DFT results

We ran HSE06+D3 on Sn₅Te₆ (No. 166) (remark: without scattering by electrons; metallic, and in good metals electrons carry most of the heat; the lattice part leaves out scattering by electrons, so may be too high) and found that its electronic thermal conductivity at 300 K from the Wiedemann–Franz law (r2SCAN) is 6.70 W m⁻¹ K⁻¹ and its average isotopically pure lattice thermal conductivity at 300 K (BTE, HSE06) is 2.67 W m⁻¹ K⁻¹.
When Ho₃GaO₆ (No. 36) is calculated with r²SCAN (remark: 4f moments left out), the net magnetic moment μ is 0.00 μB per atom.
We ran r²SCAN on NiRu2Al3 (Cmmm) and found that its width of the spectral range with hyperbolic behavior is 0.00 eV, its CIELAB chroma is 4, its CIELAB L* is 73, its colour coordinate a* is 4, its colour coordinate b* is -1 and its lowest principal plasma energy is 4.15 eV.
When InAlO3 (P63/mmc) is calculated with r²SCAN, the BTE-calculated LTC along the a axis at 300 K using r2SCAN is 30.20 W m⁻¹ K⁻¹, the component of the lattice thermal conductivity tensor along b at 300 K (DFT-r2SCAN, BTE) is 30.20 W m⁻¹ K⁻¹, the lattice thermal conductivity κ_L in the c direction at 300 K from the phonon BTE with the r2SCAN functional is 26.32 W m⁻¹ K⁻¹, the thermal-conductivity-weighted median phonon mean free path at 300 K from r2SCAN BTE calculations is 102.3 nm, the lattice contribution to the thermal conductivity at 300 K (directional average, single isotope per element, r2SCAN + BTE) is 28.96 W m⁻¹ K⁻¹ and the relative weight of four-phonon processes in the scattering of heat-conducting phonons at 300 K (r2SCAN Boltzmann transport) is 2.6 %.